Calculated properties

Crystal & Space group & Method & Smallest direct gap of the r2SCAN band structure underlying the model [eV] \\
\hline
tetragonal BaPdF₄ & P4₂/mmc, #131 & r2SCAN meta-GGA & 1.12 \\